Within r²SCAN, HfNb2Si2 (P4/mbm) is found to have a lattice parameter a of 6.852 angstrom, a lattice constant c of 3.493 angstrom, a calculated density of 8.515 g/cm3, a mean NN distance of 2.564 angstrom and a minimum nearest-neighbour distance of 2.418 angstrom.